Calculated properties

## Na2PbGe2Te4 (C2/m)
DFT (r2SCAN) results
calculated VBM–CBM gap: 0.74 eV

## InPt$_{2}$Y$_{2}$ (Immm), on the lattice of Y2Ni2In
DFT (r2SCAN) results
mean distance to the closest neighbouring atom: 2.715 angstrom
average distance from the Pt site to its first coordination shell: 2.577 angstrom

## Ni$_{2}$S$_{3}$ (R$\bar{3}$)
MACE-MPA-0 (machine-learned potential) results
remark: without LO-TO splitting
highest-frequency Γ mode without LO–TO splitting: 304 cm-1

## NaF5 (I41/amd)
DFT (PBEsol) results
V/N: 13.2 Å^3/atom

## Pb5GeO8 (P-1), -2% biaxial strain in the (001) plane
vdW-DF-cx results
remark: doubtful
hole effective mass (harmonic mean over directions): 1.296 mₑ

## NiNb$_{7}$ (Im$\bar{3}$m)
DFT (r2SCAN) results
polycrystalline Poisson's ratio ν (Hill average): 0.362
longitudinal sound velocity v$_{l}$ (polycrystalline): 5.385 km s⁻¹
S-wave velocity of the polycrystalline material: 2.505 km s⁻¹
Debye temperature from elastic constants: 326.4 K

## Mn$_{2}$MgCl$_{6}$ (C2/m)
PBEsol+DMFT results
remark: not the ground state
maximum long-time d-shell magnetic moment in the paramagnetic phase: 4.868 μ_B
highest instantaneous on-site magnetic moment of the d electrons: 4.881 μ_B

## SnCa$_{2}$Ba (Cmcm)
r²SCAN+D3(BJ)-ATM+SOC results
electronic DOS in a window of about ±0.2 eV centered on the Fermi energy: 0.332 states/eV per atom